{"formula": "Sr3Hf2O7 in the Ruddlesden-Popper structure", "case": "Cmc2_1, fully optimized at zero pressure, axes referred to the Ruddlesden-Popper aristotype, a ≤ b", "xc": "DFT (LDA)", "remark": "not checked against measurements", "average cation–anion–cation bond angle between linked octahedra [degrees]": 157.3}
{"formula": "aqueous conversion of [Zn(NO2)(H2O)4]⁺ (distorted octahedral, singlet, ligand bound by 2 O) to [Zn(NO2)(H2O)3]⁺ (trigonal bipyramidal, singlet, ligand bound by 2 O)", "case": "balanced by liquid water; ligand, in any protonation state: nitrite", "xc": "ωB97M-V/SMD//B3LYP-D4 with no outer waters", "remark": "not checked against measurements", "Gibbs energy change under standard-state conditions at 25 °C [kJ mol⁻¹]": 10.8}
{"formula": "α-quartz SiO2", "sg": "P3221", "case": "B on Si's site, in its lowest form at each charge", "xc": "DFT-HSE06", "remark": "the supercell may bias an open shell's anisotropy; not checked against measurements", "ε(0/-1) − E_VBM at ΔV/V = -1.5% (hydrostatic) [eV]": 1.932, "ε(0/-1) − E_VBM at ΔV/V = +1.5% (hydrostatic) [eV]": 1.981, "CTL (0/-1) referenced to the valence band edge, -2% in-plane biaxial strain on (001) [eV]": 1.916, "CTL (0/-1) referenced to the valence band edge, +2% in-plane biaxial strain on (001) [eV]": 1.986, "Fermi level above E_V at which the stable charge state changes between 0 and -1, for the lowest-energy defect orientation at -1% strain under uniaxial stress along [100] [eV]": 1.969, "Fermi level above E_V at which the stable charge state changes between 0 and -1, for the lowest-energy defect orientation at +1% strain under uniaxial stress along [100] [eV]": 1.964}
{"formula": "amorphous InGaZnO4 bearing 6.9 OH groups per square nanometer", "case": "C atom (bonded to 2 C and N) of intact adsorbed aniline, adsorbed at an areal density of 0.86/nm²", "xc": "r2SCAN on r2SCAN+rVV10 geometries", "remark": "one small patch, and a learned potential made the glass; the surface is metastable, as it has a lower form", "Bader charge on C in the ground state [e]": 0.20, "net Bader charge of the core-ionized carbon atom, core-hole charge included [e]": -0.88, "Bader electron gain ΔN of the adsorbate in response to core ionization (overestimates the transferred charge)": 0.13}